DFT results

Task: estimate the DFT (PBEsol) result for neutral In on the Hg site (11-fold site) in Ba3Hg10In in C2/m (28-atom cell, from the pure elements).
Answer: defect formation energy 0.01 eV

Task: estimate the PBEsol+DMFT result for neutral Pd on the Li site in LiPd2 in Fd-3m (24-atom cell).
Answer: largest lasting moment of a d shell in the paramagnet 0.049 μB and largest instantaneous moment of a d shell 0.674 μB

Q: What does DFT (r2SCAN) give for Hf3Ge2 in P4/mbm?
A: The density of states within about 0.2 eV of the Fermi level is 0.609 states/eV per atom.

Q: What does TM give for the (110) surface of TaCu2Al in P4/mmm (4.0 Å film)?
A: The work function is 4.29 eV.

Task: estimate the rev-vdW-DF2 result for Ba2AuO2I in R-3m.
Answer: theoretical band gap 2.23 eV

Q: What does DFT (r2SCAN) give for a slab cut parallel to the (001) plane of TaRh2 (about 12 Å thick, with Ni for the outermost Rh)?
A: The work function is 3.82 eV.

Q: What does hybrid DFT (HSE06) give for a V5Ru2(100) slab in C2/m (13.9 Å film)?
A: The work function is 3.98 eV.

Task: estimate the r2SCAN-L result for a CaAlF6(001) slab in Fm-3m (12.1 Å film) (remark: doubtful: it includes the strain energy of another functional's geometry).
Answer: surface energy 0.34 J/m2

Task: estimate the DFT (PBEsol) result for Ga substituting for In (12-fold site) in CeIrIn5 in P4/mmm (1 in 20).
Answer: lattice constant a 4.632 Å, lattice constant c 7.397 Å, mean distance from the doped site to its 12 nearest neighbours 3.203 Å and change in volume per atom -0.842 %

Task: estimate the DFT (r2SCAN) result for Cd substituting for Zn in Ca2ZnGa4Al3 in P-4m2 (1 in 4).
Answer: lattice constant a 4.274 Å, lattice constant c 10.94 Å, mean distance from the doped site to its 4 nearest neighbours 2.697 Å and change in volume per atom 1.102 %

Q: What does DFT (PBEsol) give for a Co2NiCu(11-20) slab in P3m1 (7.4 Å film)?
A: The mean distance to the nearest neighbour is 2.371 Å, the distance between the film's outermost nuclei is 6.129 Å and the shortest distance between two atoms is 2.334 Å.

Q: What does SOGGA give for a slab cut parallel to the (110) plane of TiTaWAl (about 12 Å thick, with Cu for the outermost Al)?
A: The density of states within about 0.2 eV of the Fermi level is 0.742 states/eV per atom.

Q: What does DFT (PBEsol) give for a SrLaIr2Ga2(11-20) slab in P-3m1 (6.4 Å film)?
A: The work function is 3.57 eV.

Task: estimate the DFT (r2SCAN) result for a neutral Hf vacancy in HfSe in P63/mmc (36-atom cell).
Answer: density of states within about 0.4 eV of the Fermi level 0.335 states/eV per atom

Task: estimate the r2SCAN+D3(BJ)-ATM result for a neutral Sc vacancy defect (site 2 of 2) in LiSc2TaO6 in R3 (70-atom cell).
Answer: net spin moment of the cell 1 μB and largest spin moment on one atom 0.763 μB

Task: estimate the DFT (r2SCAN) result for Sr4Cu3Pd in Pm.
Answer: density of states within about 0.4 eV of the Fermi level 0.542 states/eV per atom